gas-phase oxidative addition of NH3 to Rh(CH2CHCH2)(CO) to form RhH(CH2CHCH2)(NH2)(CO) by transition-state theory with Eckart tunneling on PW6B95-D3(BJ)//ωB97X-D3(BJ) (remark: the same calculation in ωB97M-V missed its lab check on rates; may be far slower at low pressure; the pair may be trapped as a complex) -> log10 of the high-pressure-limit rate constant (cm³ molecule⁻¹ s⁻¹) at 100 °C -19.5, log10 of the high-pressure-limit rate constant (cm³ molecule⁻¹ s⁻¹) at 200 °C -18.3, log10 of the high-pressure-limit rate constant (cm³ molecule⁻¹ s⁻¹) at 300 °C -17.5, log10 of the high-pressure-limit rate constant (cm³ molecule⁻¹ s⁻¹) at 400 °C -16.9
diffusion of the interstitial H along the Σ9 (221)[1-10] symmetric tilt grain boundary in CsCl-type NiAl by RPBE (remark: not checked against measurements) -> ΔE_seg (reference: same defect in bulk NiAl, negative = segregation favored) -0.52 eV
AlN (P63mc), recoiling Al atom, wurtzite structure, bonded to 4 N, 192-atom cell at 0 K, kicked about 3° off the line of one of its bonds, towards that neighbour, 3° from pointing at a bonded neighbour, 108° from the c axis, on a line that passes 0.1 Å from the N atom 1.9 Å ahead, one trajectory after a recoil of 20.6 eV by r²SCAN molecular dynamics -> instantaneous KE of the primary recoil (t = 3.78 fs) 16.66 eV, instantaneous KE of the primary recoil (t = 4.81 fs) 13.63 eV, instantaneous KE of the primary recoil (t = 7.3 fs) 5.29 eV, instantaneous KE of the primary recoil (t = 11.38 fs) 0.59 eV, instantaneous KE of the primary recoil (t = 15.92 fs) 0.06 eV, instantaneous KE of the primary recoil (t = 23.72 fs) 0.41 eV
the gas-phase reaction SiH3(NMe2) + H2O → SiH2(NMe2)(OH) + H2 by transition-state theory on ωB97M(2)//PBE0-D3(BJ) (remark: not checked against measurements; the barrier from the reactants' complex may be much higher) -> decadic logarithm of the rate per molecule (s⁻¹) at T = 200 °C with 100 Pa of the co-reactant -12.8, decadic logarithm of the rate per molecule (s⁻¹) at T = 300 °C with 100 Pa of the co-reactant -10.2, decadic logarithm of the rate per molecule (s⁻¹) at T = 400 °C with 100 Pa of the co-reactant -8.4
gas-phase dissociative electron attachment e⁻ + GaMe(NHMe) → Ga(NHMe) + CH3⁻ by B2GP-PLYP-D3(BJ)//ωB97X-D3(BJ) (remark: not checked against measurements) -> thermodynamic threshold energy at 0 K 1.16 eV
solid Sn(C4H9)2(C4H6S2) (C4H9 has SMILES [CH2-]CCC, C4H6S2 has SMILES CC([S-])=C(C)[S-]), molecular crystal, space group P-1, 4 formula units per primitive cell by rev-vdW-DF2 (remark: this method missed its lab check on differences between like compounds; this functional's sublimation energies depend on the pseudopotentials) -> E_sub (no ZPE or thermal corrections) 137.1 kJ/mol, enthalpy of sublimation at 298 K, estimated as the static sublimation energy minus 2RT 132.1 kJ/mol, E(unrelaxed isolated molecule) − E(crystal per molecule) 165.9 kJ/mol, conformational energy change from the in-crystal to the relaxed gas-phase geometry -28.8 kJ/mol
aqueous oxidation of the Si-Si bond of SiH(OH)-SiH2 in the ring SiH(OH)(SiH2)4 (a cluster model of amorphous silicon) by peracetic acid, reactants plus 3 explicit H2O, etchant conc. 1 M, multistep oxidative route by ωB97M-V/SMD//B3LYP-D4 (remark: this method missed its lab check) -> gas-phase electronic term ΔE‡_gas of the Gibbs energy of activation at 25 °C 5.7 kJ/mol, implicit-solvent correction to the activation free energy at 25 °C 5.6 kJ/mol, ZPE contribution to ΔG‡ at 25 °C 5.3 kJ/mol, thermal enthalpy term ΔH‡_therm of the Gibbs energy of activation at 25 °C -3.2 kJ/mol, contribution of the entropy of activation to ΔG‡ at 25 °C (−TΔS‡) 63.7 kJ/mol
Mg-substituted polar orthorhombic HfO2 with Mg on 3.12% of cation sites and 1.56% of the O sites vacant to compensate it, (111) layer biaxially strained by +3%, one Hf31MgO63 quasirandom cell, no configurational averaging by r²SCAN+rVV10 -> average Born effective charge of Mg 2.27 e, average Born effective charge of Hf 5.16 e, average Born effective charge of O -2.58 e
4H-silicon carbide, B_i, polytype 4H, defect charge +3, defect conc. 1E20/cm3, excl. free-carrier scattering by PBEsol (partly with r²SCAN force constants) + T-matrix and Boltzmann transport (remark: the same calculation in r2SCAN missed its lab check on dopants that give free carriers; the defect's scattering is probably a little low; from a small supercell, whose images affect the defect strongly) -> defect contribution to the mean phonon scattering rate at 2 THz 0.029 ns⁻¹, defect contribution to the mean phonon scattering rate at 3 THz 0.17 ns⁻¹, defect contribution to the mean phonon scattering rate at 4 THz 0.68 ns⁻¹, defect contribution to the mean phonon scattering rate at 6 THz 6.0 ns⁻¹, defect contribution to the mean phonon scattering rate at 8 THz 74 ns⁻¹, defect contribution to the mean phonon scattering rate at 12 THz 180 ns⁻¹
Cl substituting for Cu at the coincidence interface of Al-terminated θ-CuAl2(001) with TiN(001), 0.72 nm² of interface per solute atom, surface cell ratio 1:4, relative rotation 0°, residual TiN strain 0.3% / 0.3% by RPBE (remark: not checked against measurements; an idealized interface, with no sites tried inside the TiN; the solute relaxes over 1 Å off that site) -> ΔE_seg for the lowest-energy segregation site, bulk CuAl2 substitutional reference (negative = attractive) -1.03 eV
product complex of the gas-phase silylation Ta(N(CH3)2)5 + SiH4 → Ta(N(CH3)2)4(SiH3) + HN(CH3)2, spin multiplicity 1 by PBE0-D3(BJ)//ωB97X-D3(BJ) (remark: not checked against measurements) -> enthalpy change from the free reactants at 298 K 13.0 kJ/mol
reaction Ta(N(CH3)2)* → Ta(CH3NCH2)* + H* on Al-terminated Al3Ta(110) by rev-vdW-DF2 (remark: this method puts whole depositions too far uphill) -> reaction energy relative to isolated adsorbed species, without coadsorbate interactions 0.23 eV
the Pt adatom on Si-terminated I4/mmm Pt2Si(110), ideal cut, lowest-energy termination by RPBE + transition-state theory with r²SCAN vibrations (remark: the same calculation in r2SCAN missed its lab check on pure metals' adatoms; the barrier is too low for transition-state theory) -> log10 of the surface-defect hopping diffusivity in cm²/s at 300 °C, parallel to [-110] -4.0, common logarithm of the surface mass-transport product δD (cm³/s) for diffusion along [-110] in stoichiometric material at 100 °C -18.9, common logarithm of the surface mass-transport product δD (cm³/s) for diffusion along [-110] in stoichiometric material at 300 °C -16.0, common logarithm of the surface mass-transport product δD (cm³/s) for diffusion along [-110] in stoichiometric material at 400 °C -15.2
tetragonal zirconium silicate (I4_1/amd), Hf_Zr by r²SCAN with HSE06 band edges -> single stable charge state of the dopant 0.00 e
alpha-phase Al2O3 with a clean exposed (0001) plane, ordered monolayer of the phosphonic acid C11H23O3P (R-PO(OH)2 → RPO3H* + H*, R = undec-10-enyl, H* on a surface anion) by BEEF-vdW on rev-vdW-DF2 geometries (remark: this kind of calculation missed its lab check; at one density or more, protons moved, so the layer isn't quite the equation's product; at one density or more, includes a rearrangement of the surface) -> surface coverage that minimizes the energy per molecule (out of 2.56, 3.41 and 5.11) 2.56 molecules/nm²
diamond cubic Si (Fd-3m), Ni on Si's site, charge -2, spin 1, about C3v symmetry, nucleus: Si with 1 Ni at 2.26 Å and 3 Si at 2.33 to 2.34 Å, 2.26 Å from the atom with the most spin by DD-PBE0 on HSE06 geometries -> net spin within the atom's Voronoi cell 0.024 electrons